Computed values

When a Cl atom (in Cl3Si; bonded to Si; one of 3 alike) of the adsorbed product of the step O-H* + SiCl4 → O-SiCl3* + HCl on hydroxylated wurtzite ZnO(10-10) slab with surface densities of 3.0 terminal OH, 3.0 bridging OH and 3.0 H2O per nm² (surface concentration Γ = 0.75 nm⁻²) is calculated with r2SCAN+rVV10 (remark: the product may have lower forms), the d(Cl–Si) is 2.05 angstrom and the perpendicular height above the outermost heavy atom of the adsorbate-free substrate is 1.4 angstrom.